Computed values

With HSE12s, we obtain for tetragonal BiHfTi₂ (space group P4/mmm) (at the lattice parameters of Ti₂TaBi) a DOS within ~0.2 eV of EF of 0.729 states/eV per atom and a mean carrier speed at the Fermi energy of 3.293 10⁵ m/s. With HSE06, we obtain for monoclinic AlPdTe₄ (space group C2/m) (biaxially strained by -1.6% in the (001) plane) a DOS within ~0.2 eV of EF of 0.317 states/eV per atom. Calculations on rhombohedral S₃Se₂TeTi₃ (space group R3) (+3.6% [0001] uniaxial strain) with rVV10 yield a DOS within ~0.2 eV of EF of 0.371 states/eV per atom, a total energy per atom referenced to zero strain of 3.136 meV atom⁻¹ and a uniaxial stress (+ tensile, − compressive) of 1.133 GPa. With AM05, we obtain for rhombohedral LiNaSbTl (space group R3m) (remark: doubtful: it relaxed to a cell whose proportions differ from the given one's by over 8%) a DOS within ~0.2 eV of EF of 0.197 states/eV per atom, a mean carrier speed at the Fermi energy of 4.379 10⁵ m/s, a GH of 6.38 GPa, a VRH-averaged elastic modulus E of 16.81 GPa, a C11 of 39.88 GPa and a C12 of 14.47 GPa. Calculations on cubic AlCo₂Cr (space group Fm3̄m) with r2SCAN yield a DOS within ~0.2 eV of EF of 0.621 states/eV per atom, a mean carrier speed at the Fermi energy of 2.088 10⁵ m/s, a spin polarisation in the vicinity of the Fermi level of 92.06 % and a maximum site-projected spin moment of 1.577 μB. With PBEsol, we obtain for trigonal C₂LaNY₂ (space group P3̄m1) (biaxially strained by +1% in the (0001) plane) a DOS within ~0.2 eV of EF of 1.108 states/eV per atom, a total energy per atom referenced to zero strain of 2.451 meV atom⁻¹ and a mean biaxial stress (tension positive) of 2.275 GPa. Calculations on rhombohedral ordered Sn₀.₂₅Ge₀.₇₅ (space group R3̄m) with HSEsol yield a DOS within ~0.2 eV of EF of 0.023 states/eV per atom. With r2SCAN, we obtain for tetragonal SeTa₂ (space group P4/nmm) (+1.6% [100] uniaxial strain) a DOS within ~0.2 eV of EF of 0.571 states/eV per atom.